Computed values

| compound | case | method | remark | result |
|---|---|---|---|---|
| β-Si3N4(0001) with 6.0 NH2 and 6.0 NH per nm² | surface N atom (bonded to H and Si, and to Hf of the adsorbate; accepting an H bond from N; 0.1 Å above the adsorbate-free surface's top heavy atom) beside the adsorbed product of the step N-Hf(NH2)(NEtMe)2* + NH3 → N-Hf(NH2)2(NEtMe)* + HNEtMe (earlier: Hf(NEtMe)4 binds at N-H and loses NEtMe as HNEtMe, then NH3 replaces the grafted group's NEtMe with NH2, releasing HNEtMe), coverage 0.67 per nm² | HSE06 ΔSCF on r2SCAN+rVV10 geometries | its lab check passed, but had no case like this; the product may have lower forms | EB(N 1s) (adsorbate-free surface E_vac = 0, calibrated to one experimental line) 400.36 eV; N 1s chemical shift referenced to the substrate's own N 1s line -0.07 eV |
| clean (110) surface of molybdenum | N atom (in C8H24N4Ta; bonded to 2 C and Ta) of the adsorbed product of the step Ta(NMe2)5 → Ta(NMe2)4* + NMe2*, coverage 0.89 per nm² | RPBE ΔSCF on r2SCAN+rVV10 geometries | its lab check passed, but had no case like this; the product may have lower forms; the hole is probably overscreened in this small cell; a charge-transfer final state, so the main line may lie higher | N 1s core-level binding energy relative to EF (calibrated against one experimental peak) 398.59 eV |
| O(2×2)/Ru(0001) surface with hcp-site O at 1/4 ML coverage | N atom (bonded to 3 Si) of intact adsorbed trisilylamine, coverage 0.99 per nm² | RPBE ΔSCF on r2SCAN+rVV10 geometries | its lab check passed, but had no case like this; at best metastable, as a reacted form is lower | N 1s core-level binding energy relative to EF (calibrated against one experimental peak) 397.92 eV |
| hydroxylated monoclinic HfO2(-111) surface (2.3 terminal OH/nm², 2.3 bridging OH/nm²) | N atom (in C10H24MoN3; bonded to C and Mo) of the adsorbed product of the step O-H* + Mo(NtBu)2(NMe2)2 → O-Mo(NtBu)2(NMe2)* + HNMe2, coverage 0.76 per nm² | HSE06 ΔSCF on r2SCAN+rVV10 geometries | its lab check passed, but had no case like this; the product may have lower forms | EB(N 1s) (adsorbate-free surface E_vac = 0, calibrated to one experimental line) 402.82 eV |
| gaseous bis(bis(trimethylsilyl)amido)tin (Sn(hmds)2) | N atom (bonded to 2 Si and Sn; one of 2 alike), isolated molecule | r2SCAN ΔSCF on r2SCAN+rVV10 geometries | - | N 1s core-electron binding energy (CEBE) relative to vacuum after calibration to a single measured line 401.91 eV; N 1s XPS peak shift in binding energy, referenced to N with 3 bonded H neighbours in NH3 vapour -3.61 eV; initial-state N 1s chemical shift referenced to N bonded to 3 H atoms in the free NH3 molecule -0.72 eV; final-state contribution to the N 1s core-level shift relative to N bonded to 3 H in gas-phase NH3 -2.89 eV |
| pristine TiN(100) | surface N atom (bonded to 5 Ti, and to Zr of the adsorbate; 0.2 Å above the adsorbate-free surface's top heavy atom) beside intact adsorbed ZrCp(NMe2)3, coverage 0.86 per nm² | PBEsol ΔSCF on r2SCAN+rVV10 geometries | its lab check passed, but had no case like this | N 1s core-level binding energy relative to EF (calibrated against one experimental peak) 397.52 eV; N 1s chemical shift referenced to the substrate's own N 1s line 0.09 eV |
| hydroxylated α-cristobalite SiO2(101) (single silanols, 4.9 OH/nm²) | N atom (in C10H29N4Ta; bonded to H, 2 C and Ta; donating an H bond to O; one of 2 alike) of reacted Ta(NtBu)(NMe2)3 (turned into C10H29N4Ta (with H2 from the slab, on O)), coverage 0.61 per nm² | HSE06 ΔSCF on r2SCAN+rVV10 geometries | its lab check passed, but had no case like this; other products may be lower | EB(N 1s) (adsorbate-free surface E_vac = 0, calibrated to one experimental line) 405.59 eV |
| TaN(001)/monoclinic HfO2(001)/TaN(001) | N atom (bonded to 6 Ta at 2.18 to 2.45 Å; 4.2 Å into the electrode from the electrode's outer plane) in a stack | r2SCAN ΔSCF | atoms' shifts narrowly missed their lab check; one small model of the interface; the stack has a lower, rebuilt form | N 1s core-level binding energy referenced to EF and calibrated against one experimental peak 397.76 eV; XPS binding-energy shift of N 1s referenced to the average line in the electrode's interior 0.05 eV |